Calculated properties

Within r2SCAN on HSE06 geometries, Ti on In's site next to a vacancy of In in bixbyite In2O3 (Ia-3) (charge -1, spin 1/2, on the In site with 6 O at a mean 2.18 Å and the In site with 6 O at a mean 2.19 Å, about C1 symmetry, nucleus: In with 6 O at 2.13 to 2.23 Å, 4.7 Å from the atom with the most spin) (remark: this charge is never the stable one; the sign means little, as η is near 1) is found to have a ¹¹⁵In nuclear quadrupole coupling constant of -106 MHz.